Calculations on Ba2Hf3Se8 (space group C2/m) with r2SCAN and r2SCAN+rVV10 yield a max. polar LO freq. of 238 cm⁻¹.

Calculations on conduction electrons in Ga$_2$AlTe$_3$ (space group C2/m, monoclinic) with HSE06 with spin–orbit coupling yield an absolute Seebeck coefficient S(T = 900 K) at doping level N = 1e+18 cm⁻³ of -708 μV K⁻¹, an absolute Seebeck coefficient S(T = 900 K) at doping level N = 1e+19 cm⁻³ of -510 μV K⁻¹, an absolute Seebeck coefficient S(T = 900 K) at doping level N = 1e+20 cm⁻³ of -317 μV K⁻¹ and an absolute Seebeck coefficient S(T = 900 K) at doping level N = 1e+21 cm⁻³ of -149 μV K⁻¹.

With r2SCAN meta-GGA, we obtain for Sr$_3$CdIrO$_6$ (space group R-3c, rhombohedral) (600 K) a lattice thermal conductivity of 2.2 W/(m·K), a κ$_L$ (isotopically pure) of 2.2 W/(m·K), a phonon thermal conductivity for a grain size of 100 nm of 1.9 W/(m·K), a lattice thermal diffusivity (D$_{lat}$) of 0.78 mm²/s, a C$_V$ of 2.79 MJ/(m³ K) and a C$_v$-weighted anharmonic phonon linewidth as % of frequency of 6.1.

With r2SCAN with spin–orbit coupling, we obtain for holes in Cd$_3$BeO$_4$ (space group Pmn2$_1$, orthorhombic) (remark: The undoped crystal's own electrons and holes change the coefficient by 10 μV/K or more up to 10¹⁹ per cm³ at 900 K, and the second set's often at heavier doping and lower temperature too. Those values, of which some even have their sign reversed, hang on the gap, and on giving electrons and holes the same relaxation time. r2SCAN usually makes a gap too narrow. HSE06 gives these bands a gap of 1.84 eV) an absolute Seebeck coefficient S(T = 300 K) at doping level N = 1e+18 cm⁻³ of 567 μV K⁻¹, an absolute Seebeck coefficient S(T = 300 K) at doping level N = 1e+19 cm⁻³ of 372 μV K⁻¹, an absolute Seebeck coefficient S(T = 300 K) at doping level N = 1e+20 cm⁻³ of 202 μV K⁻¹ and an absolute Seebeck coefficient S(T = 300 K) at doping level N = 1e+21 cm⁻³ of 115 μV K⁻¹.